Computed values

the gas-phase dissociative ionization e⁻ + Ge(NMe2)3 → Ge(NMe2)2⁺ + NMe2 + 2 e⁻ / r2SCAN-D4//ωB97X-D3(BJ) (remark: not checked against measurements) / thermochemical threshold energy at 0 K 8.15 eV
GaInO4Zn (R3m), As_Zn, ordered model, charge +1, no free-carrier scattering, averaged over directions / HSE06 (partly with r2SCAN force constants) + T-matrix and Boltzmann transport (remark: the same calculation in r2SCAN missed its lab check on dopants that give free carriers; the defect's scattering is probably a little low; the real, disordered material conducts heat much less well) / lattice thermal conductivity at 300 K (1e17 defects/cm³) 25.4 W/(m K) / lattice thermal conductivity at 300 K (1e18 defects/cm³) 25.1 W/(m K) / lattice thermal conductivity at 300 K (1e19 defects/cm³) 23.2 W/(m K) / lattice thermal conductivity at 300 K (1e20 defects/cm³) 16.6 W/(m K) / lattice thermal conductivity at 300 K (1e21 defects/cm³) 8.31 W/(m K)
monoclinic HfO2 (P21/c), (Sr_Hf + H_i) complex, net spin 1 μB at charge +2 and 0 μB at charge +1, in a metastable form at charge +1 / HSE06 (remark: such values missed their lab check) / effective phonon energy (charge +2, along the +2/+1 configuration coordinate) 25 meV / relaxation energy (charge +1, from the geometry of charge +2) 1.41 eV / Huang Rhys factor (charge +1, from the geometry of charge +2) 42 / effective phonon energy (charge +1, along the +2/+1 configuration coordinate) 29 meV / emission width at 0 K (electron capture at charge +2) 0.56 eV
β-Ga2O3, (F_O + N_O) complex, charge +1, spin 1/2, on the O site with 3 Ga at a mean 1.91 Å and the O site with 3 Ga at a mean 1.87 Å, about C1 symmetry, nucleus: Ga with 1 N at 1.93 Å and 4 O at 1.94 to 2.08 Å, 1.93 Å from the atom with the most spin / HSE06 (remark: the isotropic part lacks core polarization) / isotropic ⁶⁹Ga hyperfine coupling a -134 MHz / axial ⁶⁹Ga hyperfine coupling b (A∥ = a + 2b) 2.26 MHz
VSi2 (P6222), free-standing 0.63 nm thick (0001) film, 3 atomic layers, 300 K, current along [11-20] / r2SCAN (remark: not checked against measurements; magnetic here, unlike the bulk, perhaps spuriously) / ballistic conductance per width 1.94 G₀/nm / ballistic conductance per cross-sectional area 0.237 ×10¹⁵ S/m² / ratio to the bulk's ballistic conductance per area 0.582 / ratio to the bulk's conductivity (at the same constant relaxation time) 0.918 / share of the ballistic conductance in the majority spin channel 35 %
an O vacancy near the interface of amorphous HfO2 on amorphous In3GaZn2O8, 6.3 Å into the amorphous In3GaZn2O8 from interface 2, total charge 0, reaction: the O vacancy + H2 → 2 H on its cations / r2SCAN+rVV10 (remark: one path at one site in one model; may include a change elsewhere in the stack; not checked against measurements) / energy of the initial state relative to the neutral site alone and H2 in the gas 0.23 eV / energy of the transition state relative to the neutral site alone and H2 in the gas 0.92 eV / energy of the final state relative to the neutral site alone and H2 in the gas -0.09 eV
gas-phase reaction TiF → Ti + F / a collision-limit estimate on r2SCAN-D4//PBE0-D3(BJ) (remark: not checked against measurements; a ground state's spin is unsure) / log10 of an upper bound on the high-pressure rate constant in s⁻¹ (200 °C) -54.1 / log10 of an upper bound on the high-pressure rate constant in s⁻¹ (300 °C) -42.0 / log10 of an upper bound on the high-pressure rate constant in s⁻¹ (400 °C) -33.5
GaN (P63mc), slip by 1/3[-12-10] on the (10-10) plane, between atomic planes 1.84 Å apart, with 2×10²⁰ free holes per cm³ / PBEsol on r2SCAN geometries (remark: not checked against measurements) / unstable stacking fault energy (relaxed only along the normal) 2360 mJ/m²